Computed values

formula & symmetry & system & functional & remark & formation energy [eV] \\
\hline
Cs2Hg3I8 & Cm & neutral cesium vacancy defect, vs. pure elements, 26 atoms/cell & DFT-HSE06 & doubtful: it includes the strain energy of another functional's geometry & 4.87 \\
CuSnSbSe3 & P21/m & neutral tin interstitial, vs. pure elements, 24 atoms/cell & DFT-PBEsol & - & 0.91 \\